According to DFT (r2SCAN), a neutral platinum vacancy (V_Pt) in CePt8 (R32) (Pt-rich) has an E_form of 0.58 eV.